DFT results

GGA-PBEsol predicts that C segregated at the Σ5 (310)[001] symmetric tilt grain boundary in bcc Ta (one solute per 1.04 nm² of boundary area) (remark: the same calculation in r2SCAN missed its lab check) has a segregation energy at the most stable site, relative to an interstitial site in bulk Ta (negative = favorable segregation) of -1.04 eV.